Simulation summary

DD-RSH-CAM gives Zn at the Ge position in Y2GeO5 [C2/c, monoclinic] (site fraction 1/4) (remark: doubtful) a computed largest energy gap near the Fermi level of 3.890 eV. DFT-r2SCAN predicts that Ca4AlSn3 [I4/mcm, tetragonal] has a V/N of 27.7 A^3/atom. DFT-r2SCAN gives Mg2Pd10AlGa3 [Amm2, orthorhombic] a D(E) averaged from about 0.4 eV below to about 0.4 eV above E_F of 0.338 states/eV per atom and an energy of mixing ΔE_mix (reference states: MgPd5Al2 and MgPd5Ga2, both in space group I4/mmm) of -0.018 meV/atom. PET-OMAD-S (machine-learned potential) predicts that Pt2AuCu3Pd2 [Fmmm, orthorhombic] has a V/N of 13.9 A^3/atom. DFT-HSE06 gives Hf substituting for In in zinc-blende InAs [F-43m] (1 in 27) a computed largest energy gap near the Fermi level of 0.522 eV and a computed HOMO-LUMO gap of 0.000 eV. Experimentally, undoped InAs (sphalerite, F-43m) has a band gap of 0.36 eV (at Γ). DFT-PBEsol gives Mg3HfTi2N6 [C2/m] a bulk modulus K of 208 GPa. DFT-r2SCAN gives Ge substituting for P (site 1 of 2) in In6P2As3Sb [C2] (1 in 6) a lattice constant a of 6.110 angstrom, a lattice parameter b of 18.45 angstrom, a length of lattice vector c of 6.115 angstrom, an average distance from the impurity site to the 4 nearest atoms of 2.616 angstrom and a lattice volume change on a per-atom basis of 0.619 %. DFT-r2SCAN predicts that Sn3Te2S2 [C2/m, monoclinic] has a D(E) averaged from about 0.2 eV below to about 0.2 eV above E_F of 0.367 states/eV per atom. HSE12+SOC predicts that Se substituting for C in CV2 [P-3m1] (1 in 9) has a D(E) averaged from about 0.4 eV below to about 0.4 eV above E_F of 0.344 states/eV per atom. EV93 predicts that the BaCa3Se4 (110) surface [P4/mmm, tetragonal] (d_slab = 15.3 Å) has a conduction band minimum below the vacuum level of 1.67 eV. r²SCAN+SOC gives the (010) surface of Au2Ag7Ga2 [C2/m] (12.0 Å film) (remark: doubtful: it includes the strain energy of another functional's geometry) a γ_surf of 1.14 J/m^2. HSE12s predicts that the CoFe (110) surface [Pm-3m, cubic] (d_slab = 5.9 Å) has a computed electronic band gap of 0.00 eV. In the lab, bulk CoFe (phase not stated) shows a band gap of 0 eV (metallic, no gap). DFT-r2SCAN gives the (010) surface of Mg2ZnO3 [Ama2] (11.9 Å film) a γ_surf of 0.91 J/m^2. PET-OMat-S (machine-learned potential) predicts that Co2Pt2Ni3 [I4/mmm, tetragonal] has a bulk modulus K of 210 GPa. DFT-r2SCAN predicts that W2ReMoSn2 [Cmcm, orthorhombic] has a heat of formation of 0.08 eV atom⁻¹. AM05 gives Sr3In3SnGe2H3 [R3, rhombohedral] a heat of formation of -0.37 eV atom⁻¹. DFT-PBEsol predicts that Zn at the Al position in ScIn2AlN4 [P2/m, monoclinic] (site fraction 1/4) has a ΔE_sub of 3.26 eV. PET-OMAD-S (machine-learned potential) predicts that CuAuSn8 [C222, orthorhombic] has a V/N of 24.0 A^3/atom. DFT-PBEsol gives MgZn3Se3Te [Amm2] a computed largest energy gap near the Fermi level of 1.129 eV and a computed HOMO-LUMO gap of 1.129 eV. DFT-r2SCAN gives WNi2Co [Ama2] (remark: doubtful: the cells may be in different spin or electronic states, so their differences needn't come from the stated change) a V/N of 11.5 A^3/atom. DFT-PBEsol gives a neutral Sn antisite on the Pd site in PdNi2Sn4 [R-3m, rhombohedral] (28-atom supercell) a D(E) averaged from about 0.4 eV below to about 0.4 eV above E_F of 0.373 states/eV per atom. DFT-PBEsol gives the K2Pb2AsSb (11-20) surface [P3m1, trigonal] (d_slab = 6.6 Å) a conduction band minimum below the vacuum level of 3.00 eV. DFT (LDA) gives a neutral O vacancy (6-fold site) in Mg6MnO8 [Fm-3m, cubic] (30-atom supercell) (remark: doubtful: the moment doesn't fit the electron count, so bands are partly filled on this k-mesh) a computed largest energy gap near the Fermi level of 0.636 eV and a computed HOMO-LUMO gap of 0.000 eV. PBEsol+DMFT gives Pt substituting for Fe in Fe2Co2Al7 [C2/m] (1 in 6) a largest long-lived d-shell local moment in the paramagnetic state of 0.621 μ_B and a largest instantaneous d-shell magnetic moment of 1.754 μ_B.